Calculated properties

Task: estimate the r2SCAN with broken-symmetry determinants result for OV⁰ in 3C-SiC with back C at (+1.2, +0.6, +1)% strain.
Answer: ES − ET 0.11 eV